At the GGA-PBEsol level, C2STa3 [P6_3/mmc] (using the Ta3B2S cell parameters) shows a mean nearest-neighbor separation of 2.297 Å and a C-site bond length averaged over the 6 nearest neighbours of 2.256 Å.

According to r²SCAN, Al3Bi4Ga [P-4m2] (using the GaAl3Sb4 cell parameters) has a mean nearest-neighbor separation of 2.670 Å and a Bi-site bond length averaged over the 4 nearest neighbours of 2.670 Å.

According to GGA-PBEsol, lead(II) titanate [Pnma] (using the CaTiO3 cell parameters) has a mean nearest-neighbor separation of 2.029 Å and a Pb-site bond length averaged over the 8 nearest neighbours of 2.643 Å.

According to r²SCAN, InS2Y [R-3m] (using the YInSe2 cell parameters) has a mean nearest-neighbor separation of 2.950 Å and a S-site bond length averaged over the 6 nearest neighbours of 3.091 Å.

According to r²SCAN, Cu6TaVZn4 [I4/mmm] ([110]–[001] shear strain: +1.2%) has a mean nearest-neighbor separation of 2.576 Å, a shortest center-to-vertex distance in the Ta coordination polyhedron of 2.656 Å and a maximum first-shell Ta–neighbour separation r_max of 2.705 Å.

At the HSE level, WO3 [P-421m] (remark: doubtful: two programs disagree under PBEsol) shows a mean nearest-neighbor separation of 1.772 Å and a shortest center-to-vertex distance in the O coordination polyhedron of 1.747 Å.

At the r²SCAN level, CdN6 [C2] (+2.4% axial strain along [100] at fixed cross-section) shows a mean nearest-neighbor separation of 1.318 Å, a shortest center-to-vertex distance in the N coordination polyhedron of 1.145 Å and a maximum first-shell N–neighbour separation r_max of 1.200 Å.

At the r²SCAN level, Cu3S4Sb [P-43m] (+2.4% axial strain along [111] at fixed cross-section) shows a mean nearest-neighbor separation of 2.322 Å, a shortest center-to-vertex distance in the Cu coordination polyhedron of 2.297 Å and a maximum first-shell Cu–neighbour separation r_max of 2.311 Å.